First-principles data

Task: estimate the r²SCAN ΔSCF on r²SCAN+rVV10 geometries result for a surface O atom (bonded to 2 Ti and 4 Sr; 1.9 Å below the surface's top heavy atom; one of 8 alike) of bare tetragonal SrTiO3(001), TiO2-ended (remark: its lab check passed, but had no case like this; the real surface's full reconstruction is left out).
Answer: O 1s XPS binding energy on the vacuum scale with single-line experimental calibration 534.76 eV, O 1s core-level shift with respect to the substrate line 0.61 eV, initial-state part of BE(O 1s) − BE(substrate O 1s) 0.45 eV and final-state component of the O 1s CLS (referenced to the substrate line) 0.16 eV

Task: estimate the PBEsol ΔSCF on r²SCAN+rVV10 geometries result for an O atom (bonded to C and Hf, and to Hf of the surface; accepting an H bond from O; one of 3 alike) of intact adsorbed Hf(OMe)4 on a-HfO2 functionalized with OH at 6.7 groups/nm² (adsorbed at a surface density of 0.84 × 10¹⁴ per cm²) (remark: its lab check passed, but had no case like this; one small patch, and a learned potential made the glass).
Answer: O 1s XPS binding energy referred to the vacuum level of the surface before adsorption and calibrated to a single measured peak 535.96 eV and O 1s core-level shift with respect to the substrate line 1.44 eV

Task: estimate the r²SCAN ΔSCF result for an O atom (bonded to 3 Hf at 2.04 to 2.18 Å; 2.5 Å from the defect's centre; 4.4 Å into the amorphous HfO2 from the electrode's outer plane) at interstitial O (4.3 Å into the amorphous HfO2 from the electrode's outer plane) in a stack of amorphous HfO2 between TiN(001) electrodes with 5.2 more O per nm² (remark: atoms' shifts narrowly missed their lab check; one small model of the interface; the stack has a lower, rebuilt form; includes a wider rearrangement of the stack; atoms move off their sites; the oxide's binding energies are probably too high).
Answer: Fermi-level-referenced O 1s binding energy (calibrated with one measured line) 529.70 eV

Q: What does r²SCAN ΔSCF on r²SCAN+rVV10 geometries give for an O atom (bonded to C and Si of the surface; accepting an H bond from O) of reacted atomic O (turned into CH3O (with CH3 from the slab, on Si)) on α-cristobalite SiO2 (101) with a trimethylsiloxy grafting density of 2.4 nm⁻² and a surface OH density of 2.4 nm⁻² (adsorbed at a surface density of 0.61 × 10¹⁴ per cm²) (remark: its lab check passed, but had no case like this; one of several forms of this termination; other products may be lower)?
A: The O 1s XPS binding energy referred to the vacuum level of the surface before adsorption and calibrated to a single measured peak is 537.37 eV, the O 1s core-level shift with respect to the substrate line is 0.10 eV, the initial-state part of BE(O 1s) − BE(substrate O 1s) is 0.18 eV and the final-state component of the O 1s CLS (referenced to the substrate line) is -0.08 eV.

Task: estimate the HSE06 ΔSCF on r²SCAN+rVV10 geometries result for an O atom (bonded to H and C; donating an H bond to F) of intact adsorbed HCOOH on amorphous Al2O3 with 7.2 F per nm² (coverage 0.90 per nm²) (remark: its lab check passed, but had no case like this; one small patch, and a learned potential made the glass; the surface is metastable, as it has a lower form; less sure, as electrons probably drifted into a level that the hole pulls down).
Answer: O 1s XPS binding energy referred to the vacuum level of the surface before adsorption and calibrated to a single measured peak 541.45 eV and O 1s core-level shift with respect to the substrate line 3.73 eV

Q: What does HSE06 ΔSCF on r²SCAN+rVV10 geometries give for a surface O atom (bonded to Ga, and to Ta of the adsorbate; 1.0 Å below the adsorbate-free surface's top heavy atom) beside reacted TaCl5 (split into Cl4Ta (on In and O) and Cl (on Ga)) on a-InGaZnO4 functionalized with OH at 6.9 groups/nm² (adsorbed at a surface density of 0.86 × 10¹⁴ per cm²) (remark: its lab check passed, but had no case like this; one small patch, and a learned potential made the glass; the surface is metastable, as it has a lower form; other products may be lower)?
A: The O 1s XPS binding energy referred to the vacuum level of the surface before adsorption and calibrated to a single measured peak is 535.36 eV and the O 1s core-level shift with respect to the substrate line is 0.83 eV.

Task: estimate the PBEsol ΔSCF on r²SCAN+rVV10 geometries result for an O atom (in C5HF6O2; bonded to C, and to 3 Mo of the surface; one of 2 alike) of reacted hexafluoroacetylacetone (enol) (split into C5HF6O2 (on Mo) and H (on O)) on Mo(110) surface with a 1/2 ML (2×1) oxygen overlayer in threefold sites (adsorbed at a surface density of 0.89 × 10¹⁴ per cm²) (remark: its lab check passed, but had no case like this; other products may be lower).
Answer: O 1s XPS peak position on a Fermi-referenced binding-energy scale calibrated with one measured line 532.30 eV

Q: What does RPBE ΔSCF on r²SCAN+rVV10 geometries give for an O atom (bonded to C, and to 2 Cu of the surface) of intact adsorbed HCHO on adsorbate-free Cu(111) (adsorbed at a surface density of 1.14 × 10¹⁴ per cm²)?
A: The O 1s XPS peak position on a Fermi-referenced binding-energy scale calibrated with one measured line is 530.42 eV.

Task: estimate the r²SCAN ΔSCF on r²SCAN+rVV10 geometries result for an O atom (in OS; bonded to S, and to Si of the surface) of reacted SOCl2 (split into OS (on Ni and Si) and 2 × Cl (on Si)) on clean (010)-oriented NiSi surface (Pnma convention, b shorter than a and c) (adsorbed at a surface density of 0.89 × 10¹⁴ per cm²) (remark: its lab check passed, but had no case like this; the thin slab distorts; the surface is metastable, as it has a lower form; other products may be lower).
Answer: O 1s XPS peak position on a Fermi-referenced binding-energy scale calibrated with one measured line 530.94 eV

Task: estimate the r²SCAN ΔSCF on r²SCAN+rVV10 geometries result for a surface O atom (bonded to 3 Ru, and to Al of the adsorbate; 0.2 Å above the adsorbate-free surface's top heavy atom) beside reacted AlHMe2 (split into CH4Al (on O and Ru) and CH3 (on Ru)) on Ru(0001), with a quarter layer of O in hcp hollows (2×2) (coverage 0.99 per nm²) (remark: its lab check passed, but had no case like this; other products may be lower).
Answer: O 1s XPS peak position on a Fermi-referenced binding-energy scale calibrated with one measured line 530.62 eV

Q: What does PBEsol ΔSCF on r²SCAN geometries give for an O atom (bonded to 1 Ti at 2.01 Å and 3 Zr at 2.30 to 2.48 Å; 4.0 Å from the defect's centre; 2.1 Å into the monoclinic ZrO2(010) from the electrode's outer plane) at an O vacancy (2.0 Å into the monoclinic ZrO2(010) from the electrode's outer plane) in a stack of monoclinic ZrO2(010) between TiN(001) electrodes with 5.5 more O per nm² (remark: atoms' shifts narrowly missed their lab check; one small model of the interface; includes a wider rearrangement of the stack; atoms move off their sites; the defect has rebonded away from its first site; the oxide's binding energies are probably too high)?
A: The Fermi-level-referenced O 1s binding energy (calibrated with one measured line) is 530.05 eV.

Task: estimate the r²SCAN ΔSCF on r²SCAN+rVV10 geometries result for an O atom (in CHO2; bonded to C, and to Rh of the surface) of reacted HCOOH (split into CHO2 (on Rh) and H (on Rh)) on bare Rh(111) (coverage 1.01 per nm²) (remark: other products may be lower).
Answer: O 1s XPS peak position on a Fermi-referenced binding-energy scale calibrated with one measured line 530.94 eV